Simulation summary

- Pt8Sb [C2/m]: OFR2 DOS near E_F (about ±0.4 eV) 0.942 states/eV per atom
- In2Cu [I4_1/acd], v_In^0 (11-fold site), 24 atoms/cell: r²SCAN+D3(BJ) DOS near E_F (about ±0.4 eV) 0.315 states/eV per atom
- CrNb5 [Cmmm], Zr_Nb (site 2 of 3), 10% Zr doping: DFT-LDA DOS near E_F (about ±0.4 eV) 1.304 states/eV per atom
- Ni2Ru3Rh [Pm]: r2SCAN meta-GGA (remark: doubtful: a missing or small moment may come from starting with too little spin, or none) DOS near E_F (about ±0.4 eV) 1.267 states/eV per atom
- InCu4Tb [F-43m]: r2SCAN meta-GGA DOS near E_F (about ±0.4 eV) 0.298 states/eV per atom, DOS spin polarization near E_F -44.47 %, maximum site-projected spin moment 5.848 μ_B
- Rh3Zr2Si [R-3m], N_i^0, 24 atoms/cell: HISS DOS near E_F (about ±0.4 eV) 0.352 states/eV per atom
- Sn5Cu2AgAu4 [P3m1], Ga_Au (site 2 of 4), substituted fraction x = 1/12: DFT-LDA DOS near E_F (about ±0.4 eV) 0.386 states/eV per atom
- SnIr [P-3m1]: HSE06 hybrid DFT DOS near E_F (about ±0.4 eV) 0.282 states/eV per atom
- Ni2Nb [Fd-3m]: v2-sregTM DOS near E_F (about ±0.4 eV) 1.442 states/eV per atom
- Al2InIr3 [P4/mmm], Si_In, substituted fraction x = 1/4: r²SCAN+SOC (remark: doubtful) DOS near E_F (about ±0.4 eV) 0.227 states/eV per atom
- BaCaMgZn [F-43m], neutral Zn vacancy, 32-atom cell: r2SCAN meta-GGA DOS near E_F (about ±0.4 eV) 0.828 states/eV per atom
- GaAgPtMg [F-43m]: DFT (PBEsol) (remark: doubtful) DOS near E_F (about ±0.4 eV) 0.322 states/eV per atom